Simulation summary

crystal	symmetry	method	shear modulus [GPa]	Young's modulus [GPa]	measured
GaCoHf4	#125	DFT (r2SCAN)	32	87	-
calcite-type chromium borate	-	r2SCAN+U	125	315	-
Y5Ge2Bi2	Cmce	r2SCAN+rVV10	37	93	-
Li2ZrCl6	P-31m	r2SCAN+rVV10	11	27	-
AuZnRbS2	#67	DFT (r2SCAN)	9	24	-
4H-silver	#194	DFT (r2SCAN)	29	80	Ag (fcc, Fm-3m): shear modulus = 30.3 GPa, Young's modulus = 76 GPa (annealed)
NbCrBa2O6	#194	r2SCAN+U	91	228	-
SnNiLiO4	#74	r2SCAN+U	65	163	-
NiBi2O6	#162	r2SCAN+U	52	138	-
Pd3AgBi	P21/m	DFT-PBEsol	32	90	-
Pt6SrAs2	#205	DFT-PBEsol	44	121	-
CuNaO	#139	r2SCAN+U+rVV10	25	64	-
TiCuPS5	#2	DFT (r2SCAN)	10	25	-
Fe5P4O16	#2	r2SCAN+U	45	112	-
Mn6TmSi6	#191	DFT (r2SCAN)	124	295	-
TaAgK2Te4	#70	r2SCAN+rVV10	6	15	-
NiMgNd2O6	#14	r2SCAN+U	90	228	-
IrY3O6	#148	DFT (r2SCAN)	37	99	-
Au3Ta	#123	DFT (r2SCAN)	41	114	-
NiCu2O3	#59	r2SCAN+U	61	158	-
chalcopyrite silver thiogallate	#122	r2SCAN+rVV10	18	51	shear modulus = 19 GPa, Young's modulus = 52 GPa
NbSbO5	#15	DFT (r2SCAN)	101	259	-
Ta2Sr3O7	#139	DFT (r2SCAN)	77	200	-
Ti3Cu2O	P4132	DFT (r2SCAN)	91	229	-
PbHgSr	#186	r2SCAN+rVV10	25	63	-
Cd(OH)Cl	P63mc	r2SCAN+D4	18	48	-
Ga2CS	#122	DFT (r2SCAN)	71	177	-
GaRuO4	P21/c	DFT (r2SCAN)	97	256	-
CrK2O3	#36	r2SCAN+U	15	41	-
BaAu3Bi3	P63/m	r2SCAN+rVV10	16	43	-
ScCu4Hg	F-43m	DFT (r2SCAN)	60	155	-
AgYSrS3	#63	r2SCAN+rVV10	21	56	-